Simulation summary

Task: estimate the GGA-PBE result for InGaNAs (P3m1).
Answer: mean atomic volume 20 Å3/atom

Task: estimate the GGA-PBEsol result for substitutional oxygen on the fluorine site (O_F) (next to 1 Ba, 2 F and 2 Sr) in BaSrF2I2 (P21/m) (site fraction 1/8).
Answer: calculated largest energy gap near the Fermi level 2.887 eV and calculated energy gap between occupied and unoccupied states 1.022 eV

Q: What does optB88-vdW give for substitutional lithium on the nickel site (Li_Ni) in Ni2AgSn intermetallic (Fm-3m) (site fraction 1/16) (remark: doubtful: it includes the strain energy of another functional's geometry)?
A: The substitution energy E_sub is -0.8 eV.

Q: What does r²SCANh give for substitutional sulfur on the arsenic site (S_As) in Sb3AsSe3 (R3m) (site fraction 1/4) (remark: doubtful)?
A: The calculated largest energy gap near the Fermi level is 1.020 eV.